Sc3In2Al3N8 (space group C2/m), C2/m order with 33% unlike pairs | PET-OMAD-S+D3(BJ) (machine-learned potential) | mean atomic volume 10.3 Å³/atom
LaNiLi (space group P-62m), -1.2% uniaxial strain along [0001] | DFT (PBE) | mean atomic volume 20.7 Å³/atom
Pb2Si4C3Ge3 (space group P3m1) | DFT (LDA) (remark: doubtful: it includes the strain energy of another functional's geometry) | enthalpy of formation 0.20 eV per atom
GaAl6Sb7 (space group R3m, rhombohedral) | DFT (PBEsol) | electron effective mass 0.06 mₑ